crystal  space group  case  functional  remark  highest optical phonon frequency at Γ [1/cm]
CoPt2Ni2  I4mm  -  r²SCAN  without LO-TO splitting  255
WSnSe3Te  P3m1  -  rVV10  without LO-TO splitting  273
Pb2SnGeAs4  I-4  -  PBEsol  doubtful: it relaxed to a cell whose proportions differ from the given one's by over 8%; without LO-TO splitting  253
VSeBr  P21/m  -  rVV10  without LO-TO splitting  313
WSi  P213  cell parameters taken from CrSi  HSE06  without LO-TO splitting  597
BiGa2SbSe8  Cmmm  -  PBEsol  without LO-TO splitting  215
GaLi2BS4  I-4  -  r²SCAN  without LO-TO splitting  625
Mo3TaTi2  Cmmm  [100] axis strained uniaxially by +1%  r²SCAN  without LO-TO splitting  257
KCsBr2  R-3m  -  HSE06  without LO-TO splitting  111
MoVTi2N2  Imm2  [001] axis strained uniaxially by -2%  PBEsol  without LO-TO splitting  684
Ta2Pd  P4/nmm  -  PBEsol  without LO-TO splitting  191
ZnHg3SeTe3  Pmm2  biaxially strained by +2.4% in the (001) plane, cell otherwise fixed  PBEsol  without LO-TO splitting  165
SnSi3  Imm2  [001] axis strained uniaxially by +0.8%  r²SCAN  without LO-TO splitting  466
W5Nb4  P-3m1  -  r²SCAN  without LO-TO splitting  245
ZnPtHfMg  F-43m  at a pressure of 15 GPa  r²SCAN  without LO-TO splitting  313
Co2CaSi2N  I4/mmm  -  PBEsol  without LO-TO splitting  966
Ta4Nb4NiPd3  I4mm  at 1.5 GPa  PET-OMAD-S (machine-learned potential)  without LO-TO splitting  226
Pt2Ga3  P-3m1  -  PET-MAD-S 1.6 (machine-learned potential)  without LO-TO splitting  213
SiBiSe3  P-31m  on the lattice of SiBiTe3  LDA  without LO-TO splitting  544
GeSi6C  P3m1  +0.5% biaxial strain parallel to (0001)  GFN1-xTB (tight binding)  without LO-TO splitting  502
AlPd2Cu  Fm-3m  -  PBEsol  without LO-TO splitting  272
Co2RhNi3Mg6  Immm  +1% biaxial strain in the (001) plane  PBEsol  without LO-TO splitting  336
Ti2V3S4Se6  P3m1  -  rVV10  without LO-TO splitting  371
TaIrPtNi  I-4m2  -  PBEsol  without LO-TO splitting  209
RhTa5  P4/mmm  -  PBEsol  without LO-TO splitting  187
RuRhCdSn  F-43m  -  HSE06  without LO-TO splitting  198
InY3N  Pm-3m  +2.25% biaxial strain parallel to (001)  BEEF-vdW  without LO-TO splitting  407
RhV3Hf2  R-3m  -  PBEsol  without LO-TO splitting  349
AgYSe2  C2/m  -0.5% biaxial strain parallel to (010)  r²SCAN  without LO-TO splitting  205
AlHf2C  R3m  cell parameters taken from Hf2GaC  r²SCAN  without LO-TO splitting  606
MnRb2Cl4Br2  I4/mmm  -  BLYP  without LO-TO splitting  316
IBr  P21/c  at a pressure of 4 GPa  BEEF-vdW  without LO-TO splitting  215